Computed values

OH/θ-CuAl$_2$(101) (Al/Cu-terminated), supercell area of 1.41 nm² by rev-vdW-DF2 (remark: the surface itself rearranges; at best metastable in rev-vdW-DF2; may be far too high, as forms that rebuild the surface were set aside) → work function Φ at 12.1 nm⁻² 3.20 eV, mean atoms-in-molecules (Bader) net charge per adsorbate at 12.1 per square nanometre -0.88 e
cubic Cu in Fm$\bar{3}$m, free-standing 1.07 nm thick (100) film, slab of 6 atomic layers, ordered Cl adlayer (7.8 atoms/nm²) on the top surface by PBEsol on rescaled r2SCAN geometries (remark: this method missed its lab check on elements' work functions) → average work function of the top and bottom surfaces 4.95 eV
tetragonal platinum silicide (Pt$_2$Si) in I4/mmm, free-standing 0.7 nm thick (001) film, 5 atomic layers, symmetric Si termination by PBEsol on rescaled r2SCAN geometries (remark: this method missed its lab check on elements' work functions) → work function Φ 4.96 eV
layer of adsorbed CH$_3$CH(CH$_2$)CH$_3$ on Al-terminated D0₂₃-ZrAl$_3$(110), supercell area of 1.47 nm² by rev-vdW-DF2 → work function Φ at 4.8 nm⁻² 4.20 eV, mean atoms-in-molecules (Bader) net charge per adsorbate at 4.8 per square nanometre -0.72 e, work function Φ at 5.4 nm⁻² 4.24 eV, mean atoms-in-molecules (Bader) net charge per adsorbate at 5.4 per square nanometre -0.70 e
initially bare Rh(100), after adsorbing 7.0 F per nm², 1.15 nm² cell by r2SCAN+rVV10 (remark: its electronic state is in doubt; this method missed its lab check on level shifts) → Φ 6.56 eV, ΔΦ relative to the unmodified surface 1.35 eV
ZrSi2 in Cmcm, free-standing 2.48 nm thick (010) film, 16 atomic layers, both faces Si-terminated and cut 2.14 Å above the next Zr layer by RPBE on rescaled r2SCAN geometries (remark: this method missed its lab check on elements' work functions) → work function Φ 5.18 eV
tetragonal Al-Hf compound Al$_3$Hf in I4/mmm, free-standing 0.63 nm diameter [001] nanowire, D0₂₂ structure, 16 atoms per repeat, Al$_{12}$Hf$_4$ by RPBE on rescaled r2SCAN geometries (remark: this method missed its lab check on elements' work functions; partly reconstructed from the ideal cut) → work function Φ 3.98 eV
tetragonal tantalum silicide (Ta$_2$Si) in I4/mcm, free-standing 0.85 nm diameter [001] nanowire, 18 atoms per unit cell, composition Ta$_{12}$Si$_6$ by r²SCAN (remark: this method missed its lab check on elements' work functions; magnetic here, unlike the bulk, perhaps spuriously) → work function Φ 3.86 eV
CoSi in P213, free-standing 1.86 nm thick (110) film, 36 atomic layers, both faces Si-terminated and cut 0.58 Å above the next Co/Si layer by r²SCAN (remark: this method missed its lab check on elements' work functions; magnetic here, unlike the bulk, perhaps spuriously) → work function Φ 5.04 eV
hexagonal Re in P6$_3$/mmc, free-standing 0.22 nm thick (0001) film, 1-atom-thick layer by r²SCAN (remark: this method missed its lab check on elements' work functions; the relaxation wasn't fully converged; magnetic here, unlike the bulk, perhaps spuriously) → work function Φ 5.57 eV
trigonal Ni-Al compound Ni$_2$Al$_3$ in P$\bar{3}$m1, free-standing 1.19 nm diameter [0001] nanowire, 40 atoms per unit cell, composition Al$_{24}$Ni$_{16}$ by RPBE on rescaled r2SCAN geometries (remark: this method missed its lab check on elements' work functions) → work function Φ 4.41 eV
hexagonal Al-Ir compound Al$_3$Ir in P6$_3$/mmc, free-standing 0.63 nm diameter [0001] nanowire, 16 atoms per unit cell, composition Al$_{12}$Ir$_4$ by PBEsol on rescaled r2SCAN geometries (remark: this method missed its lab check on elements' work functions; partly reconstructed from the ideal cut; counted from a Fermi level inside its gap) → work function Φ 4.45 eV
cubic Ir in Fm$\bar{3}$m, free-standing 3.11 nm thick (111) film, slab of 14 atomic layers, ordered N adlayer (7.8 atoms/nm²) on the top surface by RPBE on rescaled r2SCAN geometries (remark: this method missed its lab check on elements' work functions) → average work function of the top and bottom surfaces 5.68 eV
adlayer of dmbd on Al/Ru-terminated RuAl(110), 1.77 nm² cell, dmbd: 2,3-dimethylbutadiene by rev-vdW-DF2 (remark: lies above a mixture of thinner and denser layers in rev-vdW-DF2) → work function Φ at 2.8 nm⁻² 3.19 eV, mean atoms-in-molecules (Bader) net charge per adsorbate at 2.8 per square nanometre -0.79 e